Computed values

Ga-As bond oxidation in an aqueous medium with HO2⁻ as the oxidant (GaAs represented by a Ga(OH)2(H2O)-AsH2 cluster), 3 further explicit waters, etchant at 1 mol/L, multistep oxidation by ωB97M-V/SMD//B3LYP-D4 (remark: this method missed its lab check; includes the metal's uptake of water; the metal may hold too few waters) => Eel(reactant complex) − Eel(separated reactants) -118.8 kJ mol⁻¹, electronic energy of the first intermediate relative to the separated reactants (with the bond whole and no new group other than water on the metal after the oxidant has split) -369.0 kJ/mol, electronic energy of TS2 (Ga–O bond formation) relative to separated reactants -341.1 kJ mol⁻¹, electronic energy of the second intermediate relative to the separated reactants (with the bond whole and a new group other than water on the metal after the oxidant has split) -345.7 kJ/mol, electronic energy of the third transition state relative to the separated reactants (Ga-As breaks and 2 H transfers) -323.7 kJ/mol, ΔE_elec of the product complex vs. separated reactants -432.8 kJ mol⁻¹
HBr-mediated In–As bond scission in the InAs model cluster InCl2(H2O)-AsH2 in water, 3 further explicit waters, etchant at 1 mol/L, its parts already together, a path on which the metal first binds the new group by ωB97M-V/SMD//B3LYP-D4 (remark: this method missed its lab check; includes the metal's uptake of water; the metal may hold too few waters) => Eel(reactant complex) − Eel(separated reactants) -46.0 kJ mol⁻¹, Eel(TS1, In-Br formation) − Eel(separated reactants) -38.2 kJ mol⁻¹, ΔEel(INT1, bond intact, new non-aqua ligand on the metal) vs. separated reactants -72.0 kJ mol⁻¹, electronic energy ΔE of the second TS (transfer of H) measured from the separated reactants -10.8 kJ mol⁻¹, electronic energy, with respect to the isolated reactants, of the second intermediate with the bond unbroken and a new group other than H2O bound to the metal centre -64.9 kJ mol⁻¹, ΔEel of the In–As bond-breaking transition state TS3 vs. separated reactants -49.2 kJ mol⁻¹
the aqueous oxidation of the Ge-Si bond of Ge(SiH3)(OH)2-SiH3 (a cluster model of SiGe) by HO2⁻, 4 further explicit waters, etchant at 1 mol/L, multistep oxidation by ωB97M-V/SMD//B3LYP-D4 (remark: this method missed its lab check) => Eel(reactant complex) − Eel(separated reactants) -52.7 kJ mol⁻¹, Eel(TS1, Si-O formation) − Eel(separated reactants) -38.8 kJ mol⁻¹, electronic energy of the intermediate relative to the separated reactants (with the bond whole) -58.2 kJ/mol, electronic energy of the second transition state relative to the separated reactants (Ge-O forms, Ge-Si breaks, O-O breaks and H transfer) -36.5 kJ/mol, ΔE_elec of the product complex vs. separated reactants -527.5 kJ mol⁻¹
aqueous cleavage of the Si-O bond of Si(CH3)3-OSi(OH)3 (a cluster model of a silylated oxide or low-k film) by water (helped by F⁻), 3 further explicit waters, etchant at 1 mol/L, direct path with no adduct by ωB97M-V/SMD//B3LYP-D4 (remark: this method missed its lab check) => Eel(reactant complex) − Eel(separated reactants) -63.8 kJ mol⁻¹, electronic energy of the transition state relative to the separated reactants (Si-O forms, Si-O breaks and H transfer) 44.0 kJ/mol, ΔE_elec of the product complex vs. separated reactants -53.7 kJ mol⁻¹
HF-mediated In–N bond scission in the InN model cluster In(OH)2(H2O)-NH2 in water, 3 further explicit waters, etchant at 1 mol/L, a path on which the metal first binds the new group by ωB97M-V/SMD//B3LYP-D4 (remark: this method missed its lab check; includes the metal's uptake of water; the metal may hold too few waters) => Eel(reactant complex) − Eel(separated reactants) -99.2 kJ mol⁻¹, Eel(TS1, In-F formation) − Eel(separated reactants) -80.3 kJ mol⁻¹, electronic energy of the intermediate (bond intact, new non-water ligand on the metal) relative to separated reactants -107.8 kJ mol⁻¹, electronic energy of the second transition state (In–N bond breaking) with respect to the isolated reactants -57.9 kJ mol⁻¹, ΔE_elec of the product complex vs. separated reactants -77.9 kJ mol⁻¹
the aqueous oxidation of the Ge-Si bond of Ge(SiH3)(OH)2-SiH3 (a cluster model of SiGe) by Br2, 3 further explicit waters, etchant at 1 mol/L, one-step oxidation by ωB97M-V/SMD//B3LYP-D4 (remark: this method missed its lab check) => Eel(reactant complex) − Eel(separated reactants) -42.4 kJ mol⁻¹, electronic energy of the transition state relative to the separated reactants (Ge-Br forms, Si-Br forms, Ge-Si breaks and Br-Br breaks) 27.4 kJ/mol, ΔE_elec of the product complex vs. separated reactants -367.3 kJ mol⁻¹
aqueous-phase reaction of H2O with Ge(GeH3)2(OH)-GeH3 (Ge cluster model) that breaks the Ge-Ge bond, 3 further explicit waters, in pure water, direct path with no adduct by ωB97M-V/SMD//B3LYP-D4 (remark: this method missed its lab check) => Eel(reactant complex) − Eel(separated reactants) -36.3 kJ mol⁻¹, electronic energy of the post-cleavage intermediate (new group on the central atom) minus the sum of the electronic energies of the isolated reactants 88.9 kJ mol⁻¹, electronic energy ΔE of the second TS (transfer of H) measured from the separated reactants 91.2 kJ mol⁻¹, ΔE_elec of the product complex vs. separated reactants -25.7 kJ mol⁻¹
the aqueous cleavage of the Si-O bond of SiH2(OSiH3)-OSiH3 (a cluster model of hydrogen silsesquioxane) by HF2⁻, 3 further explicit waters, etchant at 1 mol/L, associative path by ωB97M-V/SMD//B3LYP-D4 (remark: this method missed its lab check) => Eel(reactant complex) − Eel(separated reactants) -22.6 kJ mol⁻¹, Eel(TS1, Si-F formation) − Eel(separated reactants) -18.7 kJ mol⁻¹, adduct-intermediate electronic energy measured from the reactants at infinite separation -40.6 kJ mol⁻¹, relative electronic energy of transition state 2 (Si-O scission and H transfer, separated reactants as zero) -28.7 kJ mol⁻¹, ΔE_elec of the product complex vs. separated reactants -70.0 kJ mol⁻¹
the aqueous cleavage of the In-O bond of In(OH)2(H2O)-OIn(OH)2(H2O) (a cluster model of In2O3) by acetic acid, 3 further explicit waters, etchant at 1 mol/L, a path on which the metal first binds the new group by ωB97M-V/SMD//B3LYP-D4 (remark: this method missed its lab check; includes the metal's uptake of water; the metal may hold too few waters; forms with a further bridge, which can be much lower, were left out) => Eel(reactant complex) − Eel(separated reactants) -128.3 kJ mol⁻¹, Eel(TS1, In-O formation) − Eel(separated reactants) -120.3 kJ mol⁻¹, electronic energy of the intermediate (bond intact, new non-water ligand on the metal) relative to separated reactants -147.4 kJ mol⁻¹, electronic energy of the second transition state relative to the separated reactants (In-O forms and In-O breaks) -110.2 kJ/mol, ΔE_elec of the product complex vs. separated reactants -128.8 kJ mol⁻¹
Si–Ge hydrolysis (cluster: SiH3-GeH3, model for: SiGe, reagent and solvent: water), 3 further explicit waters, in pure water, direct path with no adduct by ωB97M-V/SMD//B3LYP-D4 (remark: this method missed its lab check) => Eel(reactant complex) − Eel(separated reactants) -17.0 kJ mol⁻¹, electronic energy of the first transition state relative to the separated reactants (Si-O forms, Si-Ge breaks and 2 H transfers) 75.7 kJ/mol, electronic energy of the post-cleavage intermediate (new group on the central atom) minus the sum of the electronic energies of the isolated reactants 55.0 kJ mol⁻¹, Eel(TS2, 2 H transfers) − Eel(separated reactants) 72.6 kJ mol⁻¹, ΔE_elec of the product complex vs. separated reactants -72.4 kJ mol⁻¹
splitting of the Si–O linkage of SiF3-OSi(NH2)3 (a molecular model of silicon oxynitride) by a molecule of HF in aqueous media, 3 further explicit waters, etchant at 1 mol/L, associative path by ωB97M-V/SMD//B3LYP-D4 (remark: this method missed its lab check) => Eel(reactant complex) − Eel(separated reactants) -50.7 kJ mol⁻¹, electronic energy of formation of the first intermediate (adduct) from the isolated reactants -85.1 kJ mol⁻¹, Eel(TS2, 2 H transfers) − Eel(separated reactants) -70.2 kJ mol⁻¹, electronic energy of the second reaction intermediate (adduct) measured from the reactants at infinite separation -95.4 kJ mol⁻¹, electronic energy of the third transition state relative to the separated reactants (Si-F forms and H transfer) -66.0 kJ/mol, electronic energy of INT3 (adduct) relative to the separated reactants -108.1 kJ mol⁻¹
H3O⁺-assisted Si–O bond cleavage by HF in the low-k organosilicate cluster model Si(CH3)2F-OSiH3 in aqueous solution, 3 further explicit waters, etchant at 1 mol/L, its parts already together, direct path with no adduct by ωB97M-V/SMD//B3LYP-D4 (remark: this method missed its lab check) => Eel(reactant complex) − Eel(separated reactants) -28.1 kJ mol⁻¹, electronic energy of the transition state relative to the separated reactants (Si-F forms, Si-O breaks and 3 H transfers) 21.5 kJ/mol, ΔE_elec of the product complex vs. separated reactants -43.1 kJ mol⁻¹
the aqueous cleavage of the In-P bond of In(OH)2(H2O)-PH2 (a cluster model of InP) by HF, 3 further explicit waters, etchant at 1 mol/L, a path on which the metal first binds the new group by ωB97M-V/SMD//B3LYP-D4 (remark: this method missed its lab check; includes the metal's uptake of water; the metal may hold too few waters) => Eel(reactant complex) − Eel(separated reactants) -100.5 kJ mol⁻¹, electronic energy of the first transition state relative to the separated reactants (H transfer) -0.3 kJ/mol, electronic energy of the first intermediate relative to the separated reactants (with the bond whole and no new group other than water on the metal) -51.7 kJ/mol, electronic energy, with respect to the isolated reactants, of the second intermediate with the bond unbroken and a new group other than H2O bound to the metal centre -61.5 kJ mol⁻¹, ΔEel of the In–P bond-breaking transition state TS3 vs. separated reactants -53.1 kJ mol⁻¹, ΔE_elec of the product complex vs. separated reactants -55.0 kJ mol⁻¹